Calculated properties

| compound | space group | method | volume [Å³/atom] |
|---|---|---|---|
| Ag6 Mg5 Y1 | P2/m | PBEsol | 19 |